formula	symmetry	case	method	remark	result
monoclinic Hf<sub>2</sub>Zr<sub>2</sub>S<sub>3</sub>Se<sub>5</sub>	Pm	In dopant on a Zr site (next to 1 S and 5 Se), site fraction 1/4	r2SCAN+D3(BJ)-ATM	-	substitution energy 4.3 eV
In6SnP4As2Sb	C2	middle pair	HSE06	-	calculated energy separation between the highest filled and lowest empty states 0.000 eV
hexagonal Gd<sub>2</sub>Ni<sub>12</sub>As<sub>7</sub>	P-6	Lu dopant on a Gd site (15-fold site), site fraction 1/4	PBEsol	-	average DOS within approximately ±0.4 eV of the Fermi level 0.605 states/eV per atom; DOS spin polarization near E<sub>F</sub> -6.09 %; net magnetic moment of the simulation cell (spin only) 21.22 μ_B; max. atomic spin moment m<sub>s</sub> 6.977 μ_B
monoclinic Ag<sub>7</sub>Au<sub>2</sub>	C2/m	-	PBEsol	-	formation enthalpy 0.0 eV per atom
tetragonal Li<sub>2</sub>InGaS<sub>4</sub>	I-4	Sn dopant on an In site, site fraction 1/4	r²SCAN	-	net magnetic moment of the simulation cell (spin only) 1 μ_B; max. atomic spin moment m<sub>s</sub> 0.195 μ_B
LiSr2RuO6	Fm-3m	neutral Ru vacancy, 40-atom cell, from the pure elements	r²SCAN	-	formation enthalpy 13.7 eV
trigonal Ti<sub>2</sub>Sn<sub>3</sub>S<sub>6</sub>Se<sub>4</sub>	P3m1	Bi dopant on a Se site (site 1 of 4), site fraction 1/12	r2SCAN+D3(BJ)	doubtful: a label or description may not fit the structure that was computed	doped-site bond distance d<sub>avg</sub>, averaged over the 3 nearest neighbours 2.846 Å
orthorhombic Ti<sub>5</sub>Ge(0 1 0) slab	Cmmm	19.1 Å thick	r2SCAN+SOC	-	electron work function 4.6 eV